When a neutral zinc monovacancy (V_Zn) (site 1 of 4) in trigonal MgCdZn4O6 (P3m1) (36-atom cell) is calculated with PBE+D3 (remark: doubtful: the moment doesn't fit the electron count, so bands are partly filled on this k-mesh), the net spin magnetization integrated over the cell is 1.788 μB and the max. atomic spin moment m_s is 0.379 μB.